La2MnNi4Ge3 in P-4m2 by r²SCAN => d<sub>NN</sub>(Ni–Ge) 2.41 angstrom, d<sub>NN</sub>(Mn–Ni) 2.44 angstrom, d<sub>NN</sub>(La–Ni) 3.18 angstrom
C<sub>4</sub>H<sub>4</sub>AgF<sub>4</sub>N<sub>2</sub>NbO in #64 by r2SCAN+rVV10 => d<sub>NN</sub>(C–H) 1.08 angstrom, d<sub>NN</sub>(C–N) 1.34 angstrom, d<sub>NN</sub>(Nb–O) 1.80 angstrom, d<sub>NN</sub>(Nb–F) 1.92 angstrom, d<sub>NN</sub>(Ag–N) 2.17 angstrom
Ba<sub>2</sub>PuS<sub>6</sub>U in #14 by r2SCAN+rVV10 => d<sub>NN</sub>(U–S) 2.61 angstrom, d<sub>NN</sub>(Pu–S) 2.73 angstrom, d<sub>NN</sub>(Ba–S) 3.15 angstrom
B<sub>2</sub>O<sub>4</sub>Zn in #15 by r²SCAN => d<sub>NN</sub>(B–O) 1.44 angstrom, d<sub>NN</sub>(Zn–O) 2.01 angstrom
LaRhAs2 in R-3m by r²SCAN => d<sub>NN</sub>(Rh–As) 2.57 angstrom, d<sub>NN</sub>(La–As) 2.99 angstrom
C<sub>16</sub>H<sub>16</sub>N<sub>2</sub>O<sub>2</sub>Pd in #14 by r2SCAN+rVV10 => d<sub>NN</sub>(H–C) 1.08 angstrom, d<sub>NN</sub>(C–O) 1.29 angstrom, d<sub>NN</sub>(N–C) 1.35 angstrom, d<sub>NN</sub>(Pd–O) 1.99 angstrom
Rb<sub>2</sub>Se<sub>5</sub>Ti<sub>2</sub> in #15 by r2SCAN+rVV10 => d<sub>NN</sub>(Ti–Se) 2.39 angstrom, d<sub>NN</sub>(Rb–Se) 3.33 angstrom
Co<sub>3</sub>Ni<sub>2</sub>Pt<sub>3</sub> in #71 by r²SCAN => d<sub>NN</sub>(Co–Ni) 2.54 angstrom, d<sub>NN</sub>(Ni–Pt) 2.56 angstrom, d<sub>NN</sub>(Co–Pt) 2.62 angstrom
Y2HfNi9 in R-3m by r²SCAN => shortest Ni–Ni bond length 2.39 angstrom, d<sub>NN</sub>(Y–Ni) 2.79 angstrom, d<sub>NN</sub>(Hf–Ni) 2.80 angstrom
TaNbW in C2/m by r²SCAN => d<sub>NN</sub>(Nb–W) 2.77 angstrom, d<sub>NN</sub>(Ta–W) 2.78 angstrom
Cl<sub>5</sub>LiRbY in #15 by r2SCAN+rVV10 => d<sub>NN</sub>(Li–Cl) 2.35 angstrom, d<sub>NN</sub>(Y–Cl) 2.63 angstrom, d<sub>NN</sub>(Rb–Cl) 3.21 angstrom
As<sub>2</sub>Ba<sub>3</sub> in #164 by r2SCAN+rVV10 => d<sub>NN</sub>(Ba–As) 3.27 angstrom